{"compound": "amorphous SiO2 with 4.1 OH per nm²", "system": "reaction O-H* + Ru(PhEt)(Et-chd) → O-Ru(PhEt)(Et-chd·H)* (Ru(PhEt)(Et-chd) = (1-ethyl-1,4-cyclohexadiene)(ethylbenzene)ruthenium) at a full inhibitor layer of butylphosphonic acid (bound by BuPO3H2 + OH* → PC4H10O3* + H2O; 3.4 per nm²), 1.45 nm² cell", "method": "optB88-vdW//r²SCAN+rVV10", "remark": "not checked against measurements; a structure isn't fully relaxed; from a constrained structure, not a true saddle; one patch of a glass that a learned potential made; the slab has a lower form", "ΔETS (vs. separated reactants) [eV]": 5.18, "reaction barrier from the adsorbed state [eV]": 6.42, "ΔETS, inhibited minus uninhibited surface, each at its best site [eV]": 6.35}
{"compound": "bare TiN(100)", "system": "surface Ti atom (bonded to 5 N, and to Si of the adsorbate; 0.1 Å below the adsorbate-free surface's top heavy atom) beside reacted SiHCl3 (split into Cl2HSi (on Ti) and Cl (on Ti)), coverage 0.86 per nm²", "method": "r²SCAN+rVV10", "remark": "other products may be lower", "length of the shortest titanium–nitrogen bond [Å]": 2.09, "length of the longest titanium–nitrogen bond [Å]": 2.16, "Ti–Si(ads) bond length [Å]": 2.62}